Within HSE12, SrMgPtGe2 [I-4m2, no. 119] (+2.25% biaxial strain in the (001) plane) is found to have an average DOS within approximately ±0.2 eV of the Fermi level of 0.268 states/eV per atom, an energy difference ΔE with respect to the unstrained lattice of 8.784 meV atom⁻¹ and an average in-plane stress (σ_xx + σ_yy)/2 (tensile > 0) of 2.883 GPa.
Within DFT-LDA, ScAlSi [I4_1md, no. 109] is found to have an average DOS within approximately ±0.2 eV of the Fermi level of 0.212 states/eV per atom.
TaWS3Te [P3m1, no. 156] was studied in r2SCAN meta-GGA, where its average DOS within approximately ±0.2 eV of the Fermi level equals 0.426 states/eV per atom.
Within r2SCAN meta-GGA, ZrTa2C [P6_3/mmc, no. 194] (on the lattice of ZrW2C) is found to have an average DOS within approximately ±0.2 eV of the Fermi level of 0.775 states/eV per atom.
ordered Ga0.25Al0.75 [C2/m, no. 12] was studied in SCAN, where its average DOS within approximately ±0.2 eV of the Fermi level equals 0.378 states/eV per atom and its mean magnitude of the group velocity on the Fermi surface equals 12.70 10⁵ m/s.
MgGePAs [R3m, no. 160] was studied in N12, where its average DOS within approximately ±0.2 eV of the Fermi level equals 0.088 states/eV per atom.
Within r²SCAN+SOC, Sr2Au [Pnnm, no. 58] (+2.4% biaxial strain in the (010) plane) is found to have an average DOS within approximately ±0.2 eV of the Fermi level of 0.595 states/eV per atom, an energy difference ΔE with respect to the unstrained lattice of 3.766 meV atom⁻¹ and an average in-plane stress (σ_xx + σ_yy)/2 (tensile > 0) of 0.560 GPa.
Within r2SCAN meta-GGA, ordered Y2In1.5Ga0.5Se [Pm, no. 6] (+2.4% uniaxial strain along [010]) is found to have an average DOS within approximately ±0.2 eV of the Fermi level of 0.215 states/eV per atom, an energy difference ΔE with respect to the unstrained lattice of 4.410 meV atom⁻¹ and an axial stress under uniaxial loading (tensile positive) of 2.378 GPa.
Within r2SCAN meta-GGA, WTiPd4 [P4/mmm, no. 123] is found to have an average DOS within approximately ±0.2 eV of the Fermi level of 0.812 states/eV per atom, an intraband plasma frequency ω_p (isotropic average) of 5.329 eV, a Drude plasma frequency for light polarized in the basal plane of 6.054 eV, a Drude plasma energy ħω_p along the c axis of 3.448 eV, a ⟨ρλ⟩ (orientational average) of 8.701 10⁻¹⁶ Ω m² and a bulk resistivity × MFP, basal plane of 6.804 10⁻¹⁶ Ω m².
Ca2Rh3Ni [R-3m, no. 166] (+2% uniaxial strain along [1-100], other dimensions held) was studied in r2SCAN meta-GGA, where its average DOS within approximately ±0.2 eV of the Fermi level equals 0.830 states/eV per atom, its energy difference ΔE with respect to the unstrained lattice equals 4.222 meV atom⁻¹ and its axial stress under uniaxial loading (tensile positive) equals 3.939 GPa.
Within DFT (PBEsol), ZrNi3Si2 [P6/mmm, no. 191] is found to have an average DOS within approximately ±0.2 eV of the Fermi level of 1.008 states/eV per atom, a spin polarisation in the vicinity of the Fermi level of -8.57 %, a Voigt–Reuss–Hill shear modulus of 98.26 GPa, an isotropic Young's modulus in the Voigt–Reuss–Hill (VRH) scheme of 252.6 GPa, a C11 of 302.5 GPa and a C12 of 124.0 GPa.
Within r²SCAN+D3(BJ), Ta3Pd2Zn [P4mm, no. 99] is found to have an average DOS within approximately ±0.2 eV of the Fermi level of 0.684 states/eV per atom.
Within HSE06 hybrid DFT, FeSi2 (iron disilicide) [I4/mcm, no. 140] (remark: not the ground state) is found to have an average DOS within approximately ±0.2 eV of the Fermi level of 0.201 states/eV per atom, a spin polarisation in the vicinity of the Fermi level of -2.18 % and a largest local magnetic moment (spin contribution) of 1.776 μB.
Within optB86b-vdW, Ta2Ga [I4/mmm, no. 139] is found to have an average DOS within approximately ±0.2 eV of the Fermi level of 0.803 states/eV per atom and a mean magnitude of the group velocity on the Fermi surface of 3.166 10⁵ m/s.
Ti2CoGa [F-43m, no. 216] was studied in r2SCAN meta-GGA (remark: doubtful), where its average DOS within approximately ±0.2 eV of the Fermi level equals 0.633 states/eV per atom, its mean magnitude of the group velocity on the Fermi surface equals 1.802 10⁵ m/s, its spin polarisation in the vicinity of the Fermi level equals 96.46 % and its largest local magnetic moment (spin contribution) equals 1.359 μB.
Within DFT-LDA, AgCuO2 [Pmmm, no. 47] is found to have an average DOS within approximately ±0.2 eV of the Fermi level of 0.485 states/eV per atom and a mean magnitude of the group velocity on the Fermi surface of 3.369 10⁵ m/s.
Mn2FeSi [F-43m, no. 216] was studied in PBEsol+SOC (remark: not the ground state; doubtful), where its average DOS within approximately ±0.2 eV of the Fermi level equals 0.462 states/eV per atom, its largest local magnetic moment (spin contribution) equals 2.646 μB and its magnitude of the largest atomic orbital magnetic moment equals 0.014 μB.
Zr2V3Mn [R-3m, no. 166] was studied in HSE06 hybrid DFT, where its average DOS within approximately ±0.2 eV of the Fermi level equals 0.767 states/eV per atom.
Within DFT (PBEsol), Ta3Nb4 [I4/mmm] (+1.5% biaxial strain in the (110) plane, other dimensions held) is found to have an average DOS within approximately ±0.2 eV of the Fermi level of 1.518 states/eV per atom, an energy difference ΔE with respect to the unstrained lattice of 9.824 meV atom⁻¹ and an average in-plane stress (σ_xx + σ_yy)/2 (tensile > 0) of 5.793 GPa.
Nb4CuSn [I422] (on the lattice of Nb4CuGa) was studied in AM05, where its average DOS within approximately ±0.2 eV of the Fermi level equals 0.732 states/eV per atom.
Within TPSS, MoWO5 [Amm2] is found to have an average DOS within approximately ±0.2 eV of the Fermi level of 0.315 states/eV per atom.
Within DFT (PBEsol), Y2NBi [P4/nmm, no. 129] (+2% biaxial strain in the (110) plane, other dimensions held) is found to have an average DOS within approximately ±0.2 eV of the Fermi level of 0.102 states/eV per atom, an energy difference ΔE with respect to the unstrained lattice of 10.32 meV atom⁻¹ and an average in-plane stress (σ_xx + σ_yy)/2 (tensile > 0) of 3.467 GPa.
Within HSE06 hybrid DFT, CaNiCu2 [R3m, no. 160] is found to have an average DOS within approximately ±0.2 eV of the Fermi level of 0.336 states/eV per atom, a mean magnitude of the group velocity on the Fermi surface of 7.466 10⁵ m/s, a Voigt–Reuss–Hill shear modulus of 27.00 GPa, an isotropic Young's modulus in the Voigt–Reuss–Hill (VRH) scheme of 70.69 GPa, a C11 of 145.8 GPa and a C12 of 58.36 GPa.
TiNb3 [P4/mmm, no. 123] was studied in DFT (PBEsol), where its average DOS within approximately ±0.2 eV of the Fermi level equals 1.634 states/eV per atom and its mean magnitude of the group velocity on the Fermi surface equals 4.073 10⁵ m/s.
Hf2As [I4/mmm] was studied in r²SCAN+SOC, where its average DOS within approximately ±0.2 eV of the Fermi level equals 0.616 states/eV per atom and its mean magnitude of the group velocity on the Fermi surface equals 3.661 10⁵ m/s.
TiTa2Ge2Si4 [C222, no. 21] was studied in DFT-LDA, where its average DOS within approximately ±0.2 eV of the Fermi level equals 0.255 states/eV per atom.
Li3Ga [Fm-3m, no. 225] was studied in HSE06 hybrid DFT, where its average DOS within approximately ±0.2 eV of the Fermi level equals 0.340 states/eV per atom and its mean magnitude of the group velocity on the Fermi surface equals 9.533 10⁵ m/s.
TaNb3Mo2C3 [P3m1, no. 156] was studied in DFT (PBEsol), where its average DOS within approximately ±0.2 eV of the Fermi level equals 0.403 states/eV per atom, its Voigt–Reuss–Hill shear modulus equals 135.1 GPa, its isotropic Young's modulus in the Voigt–Reuss–Hill (VRH) scheme equals 344.5 GPa, its C11 equals 472.7 GPa, its C12 equals 142.9 GPa and its C13 equals 150.2 GPa.
L12 ZnPt3 (on the lattice of MnPt3) was studied in r2SCAN meta-GGA, where its average DOS within approximately ±0.2 eV of the Fermi level equals 0.851 states/eV per atom and its mean magnitude of the group velocity on the Fermi surface equals 4.575 10⁵ m/s.
Within HSE06 hybrid DFT, Au5Ag [P-6m2, no. 187] is found to have an average DOS within approximately ±0.2 eV of the Fermi level of 0.258 states/eV per atom.
Within WC, Ta2GaC MAX phase [P63/mmc] (-1.2% biaxial strain in the (0001) plane) is found to have an average DOS within approximately ±0.2 eV of the Fermi level of 0.372 states/eV per atom.
Within DFT (PBEsol), TaNbAsP [Pmm2] (-3% biaxial strain in the (001) plane, other dimensions held) is found to have an average DOS within approximately ±0.2 eV of the Fermi level of 0.108 states/eV per atom, an energy difference ΔE with respect to the unstrained lattice of 49.20 meV atom⁻¹ and an average in-plane stress (σ_xx + σ_yy)/2 (tensile > 0) of -17.19 GPa.